an isolated slab with 5 metal-atom layers built from bulk non-polar Pbcn HfO2 in the (111) orientation (top and bottom surfaces each with 4 H2O added per 48 Å², Miller indices of the 4.9 × 5.7 × 5.2 Å cell) was studied in one-shot HSE06 on r2SCAN+rVV10 orbitals and geometries (remark: not checked against measurements; some molecules are loosely bound and turn easily; sensitive to the arrangement of H; the k-mesh can miss a band edge), where its depth of the bulk conduction band minimum below the higher of the two surface vacuum levels equals 1.45 eV and its E_vac − E_CBM(bulk) at the face with the lower vacuum level equals 1.02 eV.